GGA-PBEsol predicts that BaSn₂PAs [P4mm, tetragonal] has a volume of 33.1 Å3/atom.

WC predicts that Ag2CoAl [P4/mmm] (at 4 GPa) has a Fermi velocity averaged over the Fermi surface of 3.174 10⁵ m/s.

GGA-PBE predicts that CoRuNi₂Ge₄ (cobalt ruthenium nickel germanide) [Pm, monoclinic] has a mean density of states in a window of roughly ±0.2 eV centred on E_F of 0.391 states/eV per atom.

r2SCAN meta-GGA predicts that LaV4Ag3O12 [C2/m] has a highest spin moment of any atom of 0.780 μ_B.

PET-MAD-S 1.6+D3(BJ) (machine-learned potential) gives GaTaAs₂Br₂ [Pm, monoclinic] (pressurized to 0.5 GPa) a volume of 23.1 Å3/atom.

GGA-PBEsol gives Sr₂BiTaO₆ (strontium bismuth tantalum oxide) [Pmm2, orthorhombic] an electron band mass of 2.21 mₑ.

mBJ gives SnZn₃Ti₄O₁₂ (tin zinc titanium oxide) [Im-3, cubic] a theoretical lowest direct bandgap of 1.498 eV.

non-SCC DFTB (tight binding) gives w-BN (+2.4% biaxial strain parallel to (0001), zero out-of-plane strain) a theoretical E_gap of 8.15 eV. In the lab, unstrained BN (phase not stated) shows a band gap of 6.0 eV (indirect).

GGA-PBE predicts that V₄N (vanadium nitride) [Pm-3m, cubic] has a mean density of states in a window of roughly ±0.2 eV centred on E_F of 1.292 states/eV per atom.

GGA-PBE predicts that La2Ni15In11 [Cm] has a formation energy per atom of -0.22 eV atom⁻¹.

GGA-PBE predicts that intermetallic BaMnAu₂ [P4/mmm, tetragonal] (+1% biaxial strain parallel to (110)) has a mean density of states in a window of roughly ±0.2 eV centred on E_F of 0.671 states/eV per atom, a Fermi velocity averaged over the Fermi surface of 4.766 10⁵ m/s, a spin polarisation in the vicinity of the Fermi level of -42.46 % and a highest spin moment of any atom of 3.969 μ_B.

GGA-PBE gives Hg4ZnTe5 [I-4m2] a formation energy per atom of -0.21 eV atom⁻¹.

MACE-MPA-0 (machine-learned potential) predicts that WAsBr [P3m1, trigonal] (remark: doubtful: it includes the strain energy of another functional's geometry) has an energy relative to the P63mc ordering of 45.34 meV/atom.

GGA-PBE gives ordered GaP₀.₅As₀.₅ [P-4m2, tetragonal] (fixed In₂PAs cell) (remark: doubtful) a VRH shear modulus G of 28.66 GPa, an E_Hill of 55.80 GPa, a second-order elastic constant C11 of 57.66 GPa, a second-order elastic constant C12 of -4.68 GPa, a second-order elastic constant C13 of -0.04 GPa and a second-order elastic constant C33 of 53.21 GPa.

GGA-PBE predicts that an ultrathin sheet of MoO₂Br₂ (biaxial in-plane strain ε = +1%) has an energy relative to the unstrained structure of 0.788 meV/atom and a mean in-plane 2D stress (positive = tensile) of 0.504 N/m.

GGA-PBE gives Ti₂HfVSi₈ (titanium hafnium vanadium silicide) [C222, orthorhombic] a mean density of states in a window of roughly ±0.4 eV centred on E_F of 0.316 states/eV per atom.